Simulation summary

1. α-quartz SiO₂(0001) with 9.7 Q2 silanols (OH groups) per nm², etch step (*O)2SiF2 + HCOOH(g) → (*O)SiF2(OCHO) + *OH (HCOOH breaking the Si-O back bond), 1.44 nm² surface cell: ωB97M-V//r2SCAN+rVV10 (remark: not checked against measurements) adsorption energy E_ads prior to reaction, with negative values for exothermic adsorption -0.69 eV, reaction energy ΔEr from the isolated reactants to the product 0.63 eV, reaction energy ΔE = E(product) − E(separated reactants), most favorable site found 0.10 eV
2. otherwise H-covered Si(001)-2×1, reaction SiHCl3(g) → SiHCl2* + Cl* (dissociative adsorption) at neighbouring atoms of two dimers in one row (bare Si and bare Si), 2.36 nm² cell: rev-vdW-DF2//r2SCAN+rVV10 (remark: not checked against measurements) E_ads of the unreacted molecule (negative = bound) -0.42 eV, overall reaction energy, from the separated reactants to the product -2.59 eV
3. β-Si3N4(0001) with 6.0 NH2 and 6.0 NH per nm², etch step (*N)Si(OH)3 + HF(g) → *NH + SiF(OH)3(g) (HF breaking the last Si-N back bond; once the site has reacted with 2 H2O), 1.50 nm² cell: ωB97M-V//r2SCAN+rVV10 with a CCSD(T) cluster correction (remark: not checked against measurements) adsorption energy E_ads prior to reaction, with negative values for exothermic adsorption -0.69 eV, E_rxn, isolated reactants to isolated products -0.52 eV, final-state energy before desorption, relative to the separated reactants -1.67 eV, desorption energy of the product molecule 1.15 eV
4. Si0.5Ge0.5(100)-(2×1), with one H on each dimer atom, reaction Si-H* + TiCl4 → Si-TiCl3* + HCl (ligand exchange on a hydrogen-ended surface), 1.22 nm² cell: HSE06-D3(BJ)//r2SCAN+rVV10 with a CCSD(T) cluster correction (remark: not checked against measurements; one random arrangement of the alloy) E_ads of the unreacted molecule (negative = bound) -0.56 eV, energy of reaction between isolated reactants and isolated products 0.80 eV, product-complex energy relative to the separated reactants (products adsorbed, not yet desorbed) 0.63 eV, desorption energy E_des (gaseous product) 0.17 eV